Crystal; Case; Method; Remark; C_Q(¹⁷O) [MHz]; Asymmetry parameter of the nuclear quadrupole interaction
amorphous InGaZnO4 of low density (5.53 g/cm³); "O atom (bonded to 1 In, 1 Ga and 1 Zn; 3.36 Å from the defect) at an O vacancy holding one H (charge +1; as H on metal; the missing O was bonded to 3 Ga and 1 Zn; nearest metals Ga at 2.1 Å, Zn at 2.2 Å, Ga at 2.4 Å, Ga at 2.5 Å and Ga at 3.1 Å)"; r2SCAN; "such values missed their lab check; a learned potential made the glass; the structure isn't a minimum in HSE06"; 4.03; 0.09